First-principles data

Crystal	System	Functional	Remark	Core-level Si 2p binding-energy shift (relative to the mean line inside the Si0.75Ge0.25 without the defect) [eV]
SiO2/Si0.75Ge0.25(001) strained to Si	Si atom (bonded to 1 H at 1.66 Å, 3 Si at 2.32 to 2.33 Å and 1 Ge at 2.57 Å; bonded to the added H; 8.0 Å into the Si0.75Ge0.25 from the other interface) at interstitial H (charge -1; 8.9 Å into the Si0.75Ge0.25 from the interface) in a stack	HSE06 ΔSCF	atoms' shifts narrowly missed their lab check; one small model of the interface; the alloy is an ordered stand-in; the frozen core made Si's shifts 12% too large in test molecules	-0.48